DFT results

Within r2SCAN meta-GGA, LaAl2B28 (P1) is found to have a bulk modulus divided by modulus of rigidity of 0.95, a v_l of 12.0 km s⁻¹, a shear sound velocity of 7.95 km s⁻¹, a mean sound speed of 8.70 km s⁻¹, a Debye temp. of 1286 K and an amorphous limit of the lattice thermal conductivity of 3.8 W/m·K. Within r2SCAN meta-GGA, LaInAl (Immm) (remark: metallic, and in good metals electrons carry most of the heat) is found to have a bulk modulus divided by modulus of rigidity of 1.38, a v_l of 4.58 km s⁻¹, a shear sound velocity of 2.79 km s⁻¹, a mean sound speed of 3.08 km s⁻¹, a Debye temp. of 303 K and an amorphous limit of the lattice thermal conductivity of 0.62 W/m·K. Within r2SCAN meta-GGA, α-Gd2NCl3 is found to have a bulk modulus divided by modulus of rigidity of 2.30, a v_l of 4.33 km s⁻¹, a shear sound velocity of 2.27 km s⁻¹, a mean sound speed of 2.54 km s⁻¹, a Debye temp. of 267 K and an amorphous limit of the lattice thermal conductivity of 0.62 W/m·K. Within r2SCAN meta-GGA, ScV6Ge6 (P6/mmm) (remark: metallic, and in good metals electrons carry most of the heat) is found to have a bulk modulus divided by modulus of rigidity of 1.43, a v_l of 6.66 km s⁻¹, a shear sound velocity of 4.01 km s⁻¹, a mean sound speed of 4.43 km s⁻¹, a Debye temp. of 535 K and an amorphous limit of the lattice thermal conductivity of 1.3 W/m·K. SmCoGa2 (Cmmm) was studied in r2SCAN meta-GGA (remark: metallic, and in good metals electrons carry most of the heat), where its bulk modulus divided by modulus of rigidity equals 1.90, its v_l equals 4.53 km s⁻¹, its shear sound velocity equals 2.52 km s⁻¹, its mean sound speed equals 2.81 km s⁻¹, its Debye temp. equals 316 K and its amorphous limit of the lattice thermal conductivity equals 0.76 W/m·K. Within r2SCAN meta-GGA, CaRuF5 (P2_1/c) is found to have a bulk modulus divided by modulus of rigidity of 2.12, a v_l of 4.75 km s⁻¹, a shear sound velocity of 2.56 km s⁻¹, a mean sound speed of 2.85 km s⁻¹, a Debye temp. of 348 K and an amorphous limit of the lattice thermal conductivity of 0.92 W/m·K. CaAgW2O8 (P-1) was studied in r2SCAN meta-GGA, where its bulk modulus divided by modulus of rigidity equals 1.93, its v_l equals 4.47 km s⁻¹, its shear sound velocity equals 2.47 km s⁻¹, its mean sound speed equals 2.76 km s⁻¹, its Debye temp. equals 349 K and its amorphous limit of the lattice thermal conductivity equals 0.95 W/m·K. Within r2SCAN meta-GGA, CsSb2F11 (P21/c) is found to have a bulk modulus divided by modulus of rigidity of 1.74, a v_l of 2.11 km s⁻¹, a shear sound velocity of 1.21 km s⁻¹, a mean sound speed of 1.34 km s⁻¹, a Debye temp. of 155 K and an amorphous limit of the lattice thermal conductivity of 0.38 W/m·K. Within r2SCAN meta-GGA, Ca4MgZnGa2 (R-3m) (remark: metallic, and in good metals electrons carry most of the heat) is found to have a bulk modulus divided by modulus of rigidity of 1.48, a v_l of 4.72 km s⁻¹, a shear sound velocity of 2.82 km s⁻¹, a mean sound speed of 3.12 km s⁻¹, a Debye temp. of 315 K and an amorphous limit of the lattice thermal conductivity of 0.67 W/m·K. Within r2SCAN meta-GGA, Ca8Mg2Ni (C2/m) (remark: metallic, and in good metals electrons carry most of the heat) is found to have a bulk modulus divided by modulus of rigidity of 2.42, a v_l of 4.30 km s⁻¹, a shear sound velocity of 2.22 km s⁻¹, a mean sound speed of 2.48 km s⁻¹, a Debye temp. of 228 K and an amorphous limit of the lattice thermal conductivity of 0.46 W/m·K. NiNb2O6 (P1) was studied in r2SCAN+U, where its bulk modulus divided by modulus of rigidity equals 2.19, its v_l equals 6.93 km s⁻¹, its shear sound velocity equals 3.69 km s⁻¹, its mean sound speed equals 4.13 km s⁻¹, its Debye temp. equals 546 K and its amorphous limit of the lattice thermal conductivity equals 1.6 W/m·K. C5H11Cl3GaN (P-1) was studied in r2SCAN+rVV10, where its bulk modulus divided by modulus of rigidity equals 2.39, its v_l equals 2.95 km s⁻¹, its shear sound velocity equals 1.53 km s⁻¹, its mean sound speed equals 1.71 km s⁻¹, its Debye temp. equals 225 K and its amorphous limit of the lattice thermal conductivity equals 0.65 W/m·K. Within r2SCAN+U, CoCrV4O12 (P1) is found to have a bulk modulus divided by modulus of rigidity of 2.16, a v_l of 5.74 km s⁻¹, a shear sound velocity of 3.07 km s⁻¹, a mean sound speed of 3.43 km s⁻¹, a Debye temp. of 433 K and an amorphous limit of the lattice thermal conductivity of 1.2 W/m·K. Within r2SCAN meta-GGA, Zr5C4O (Immm) (remark: metallic, and in good metals electrons carry most of the heat) is found to have a bulk modulus divided by modulus of rigidity of 1.35, a v_l of 8.17 km s⁻¹, a shear sound velocity of 4.98 km s⁻¹, a mean sound speed of 5.50 km s⁻¹, a Debye temp. of 698 K and an amorphous limit of the lattice thermal conductivity of 1.8 W/m·K. Ba2Rh2In (C2/c) was studied in r2SCAN meta-GGA (remark: metallic, and in good metals electrons carry most of the heat), where its bulk modulus divided by modulus of rigidity equals 2.77, its v_l equals 3.30 km s⁻¹, its shear sound velocity equals 1.63 km s⁻¹, its mean sound speed equals 1.83 km s⁻¹, its Debye temp. equals 181 K and its amorphous limit of the lattice thermal conductivity equals 0.41 W/m·K. Within r2SCAN meta-GGA, Ho2O2S (P-3m1) is found to have a bulk modulus divided by modulus of rigidity of 1.80, a v_l of 5.36 km s⁻¹, a shear sound velocity of 3.02 km s⁻¹, a mean sound speed of 3.36 km s⁻¹, a Debye temp. of 397 K and an amorphous limit of the lattice thermal conductivity of 1.0 W/m·K. Within r2SCAN meta-GGA, Co2Ni7 (P-31m) (remark: metallic, and in good metals electrons carry most of the heat) is found to have a bulk modulus divided by modulus of rigidity of 2.07, a v_l of 6.30 km s⁻¹, a shear sound velocity of 3.42 km s⁻¹, a mean sound speed of 3.81 km s⁻¹, a Debye temp. of 518 K and an amorphous limit of the lattice thermal conductivity of 1.5 W/m·K. Within r2SCAN+rVV10, C7H3OClF2 (P-1) is found to have a bulk modulus divided by modulus of rigidity of 2.20, a v_l of 3.38 km s⁻¹, a shear sound velocity of 1.80 km s⁻¹, a mean sound speed of 2.01 km s⁻¹, a Debye temp. of 265 K and an amorphous limit of the lattice thermal conductivity of 0.76 W/m·K. Ca2Ni4GeP3 (P-4m2) was studied in r2SCAN meta-GGA (remark: metallic, and in good metals electrons carry most of the heat), where its bulk modulus divided by modulus of rigidity equals 2.12, its v_l equals 6.08 km s⁻¹, its shear sound velocity equals 3.27 km s⁻¹, its mean sound speed equals 3.65 km s⁻¹, its Debye temp. equals 445 K and its amorphous limit of the lattice thermal conductivity equals 1.2 W/m·K. UPSe (P4/nmm) was studied in r2SCAN meta-GGA (remark: metallic, and in good metals electrons carry most of the heat), where its bulk modulus divided by modulus of rigidity equals 1.82, its v_l equals 4.10 km s⁻¹, its shear sound velocity equals 2.31 km s⁻¹, its mean sound speed equals 2.57 km s⁻¹, its Debye temp. equals 274 K and its amorphous limit of the lattice thermal conductivity equals 0.62 W/m·K. Within r2SCAN+U, trirutile LiFe2F6 (P4_2/mnm) is found to have a bulk modulus divided by modulus of rigidity of 2.23, a v_l of 6.02 km s⁻¹, a shear sound velocity of 3.19 km s⁻¹, a mean sound speed of 3.56 km s⁻¹, a Debye temp. of 477 K and an amorphous limit of the lattice thermal conductivity of 1.4 W/m·K. Ag3MnF6 (P21/c) was studied in r2SCAN+U, where its bulk modulus divided by modulus of rigidity equals 5.82, its v_l equals 3.49 km s⁻¹, its shear sound velocity equals 1.30 km s⁻¹, its mean sound speed equals 1.48 km s⁻¹, its Debye temp. equals 183 K and its amorphous limit of the lattice thermal conductivity equals 0.59 W/m·K. Within r2SCAN meta-GGA, BaMgAu4In2 (R-3m) (remark: metallic, and in good metals electrons carry most of the heat) is found to have a bulk modulus divided by modulus of rigidity of 3.20, a v_l of 2.89 km s⁻¹, a shear sound velocity of 1.36 km s⁻¹, a mean sound speed of 1.53 km s⁻¹, a Debye temp. of 159 K and an amorphous limit of the lattice thermal conductivity of 0.38 W/m·K. Zn2SnSe4 (P-42m) was studied in r2SCAN+rVV10, where its bulk modulus divided by modulus of rigidity equals 1.84, its v_l equals 3.86 km s⁻¹, its shear sound velocity equals 2.17 km s⁻¹, its mean sound speed equals 2.41 km s⁻¹, its Debye temp. equals 245 K and its amorphous limit of the lattice thermal conductivity equals 0.53 W/m·K.